{"compound": "La2PN", "space_group": "No. 123", "method": "DFT-PBE", "density [g/cm³]": 5.694, "mean distance to the nearest neighbour [Å]": 2.862, "lattice constant a [Å]": 4.047, "lattice constant c [Å]": 5.746, "mean distance from the P site to its 6 nearest neighbours [Å]": 2.866}
{"compound": "Sc4InN5", "space_group": "No. 166", "system": "+1.6% biaxial strain in the (0001) plane, other dimensions held", "method": "SevenNet-0 (machine-learned potential)", "energy relative to the unstrained cell [meV/atom]": 8.083, "mean in-plane stress, positive in tension [GPa]": 6.809}
{"compound": "Nb2RuCu", "space_group": "No. 123", "method": "DFT-r2SCAN", "volume [Å³/atom]": 15.4}
{"compound": "Na3CuCl4", "space_group": "No. 215", "method": "PW91", "energy of formation [eV/atom]": -1.63}
{"compound": "LaYAl2O6", "space_group": "No. 155", "system": "at 8 GPa", "method": "DFT-PBE", "mean electron mass [m_e]": 1.23}
{"compound": "Ba2SrTi3O9", "space_group": "P4mm", "method": "DFT-PBEsol", "lattice constant a [Å]": 3.940, "lattice constant c [Å]": 12.01, "density [g/cm³]": 5.789, "mean distance to the nearest neighbour [Å]": 2.080, "shortest distance from Ba to its first shell of neighbours [Å]": 2.783, "longest distance from Ba to its first shell of neighbours [Å]": 2.898}
{"compound": "Sn2HfGeSi2N8", "space_group": "Pm", "system": "+1.6% biaxial strain in the (001) plane", "method": "DFT-PBEsol", "mean electron mass [m_e]": 0.31}
{"compound": "Nb3Ta3PtAl", "space_group": "No. 146", "system": "+2.25% biaxial strain in the (0001) plane", "method": "DFT-PBEsol", "volume [Å³/atom]": 17.3}
{"compound": "InBN2", "space_group": "No. 166", "method": "DFT-PBE", "density [g/cm³]": 6.992, "mean distance to the nearest neighbour [Å]": 2.008, "lattice constant a [Å]": 2.901, "lattice constant c [Å]": 15.02, "mean distance from the B site to its 6 nearest neighbours [Å]": 1.907}
{"compound": "In8P3As5", "space_group": "No. 6", "method": "DFT-PBEsol", "energy of formation [eV/atom]": -0.19}
{"compound": "Pb5S2Se2Te", "space_group": "I-4m2", "method": "PBE0", "remark": "doubtful: the cell's symmetry or starting geometry may have kept it from a lower structure", "theoretical band gap [eV]": 1.51}
{"compound": "TiW2ZrSi4", "space_group": "No. 25", "method": "PET-MAD-S 1.6 (machine-learned potential)", "remark": "doubtful: it relaxed to a cell whose proportions differ from the given one's by over 8%; without LO-TO splitting", "top optical phonon [cm-1]": 445}